DFT results

- low-density amorphous InGaZnO4 (5.53 g/cm³), O atom (bonded to 2 In and 3 Zn; to 1 In and 3 Zn without the defect; 3.58 Å from the defect) at interstitial H (charge +1; as a hydroxyl; nearest metals In at 2.5 Å, Zn at 2.6 Å, In at 2.6 Å, Zn at 2.7 Å and Ga at 2.9 Å): r2SCAN (remark: such values missed their lab check; a learned potential made the glass; includes a lasting rearrangement of the glass) NQCC C_Q for ¹⁷O -2.17 MHz, asymmetry parameter η of the electric field gradient tensor 0.48